Formula, Space group, System, Theory, Remark, Result
gas-phase reaction between WOF4 and HI yielding the addition product W(OH)F4I, -, -, PW6B95-D3(BJ)//ωB97X-D3(BJ), not checked against measurements, ΔHr(T = 298 K) 11.0 kJ mol⁻¹
aqueous etch step in which H3PO4 breaks the Si-O bond of the Zr-silicate cluster Si(OH)3-OZr(OH)3, -, "3 additional explicit water molecules, 1 M etchant, associative mechanism", r²SCAN-D4/SMD//B3LYP-D4, "this method missed its lab check; includes the metal's uptake of water; the metal may hold too few waters; forms with a further bridge, which can be much lower, were left out", ΔGRC relative to isolated reactants (T = 25 °C) -65.4 kJ mol⁻¹; ΔG of TS1 for Si-O bond formation at 25 °C with respect to the separate reactants -7.5 kJ mol⁻¹; ΔG of the adduct intermediate with respect to the separate reactants at 25 °C -8.4 kJ mol⁻¹; free energy of the second transition state (Si–O bond breaking) relative to the isolated reactants at 25 °C 4.8 kJ mol⁻¹; ΔG(separated reactants → product complex) at 25 °C -25.2 kJ mol⁻¹
wurtzite AlN, P63mc, "interstitial Ge, in the lowest form on its migration path", DFT-HSE06, a rival form or path lies close; not checked against measurements, relaxation volume ΔV_rel of the 0 charge state 23.2 Å³
isolated Ni⁰–Ga⁰ atom pair, -, lowest-energy spin-unrestricted solution found, scalar-relativistic LDA, unlike r2SCAN's, excess of α over β electrons at an interatomic distance of 1 Å 1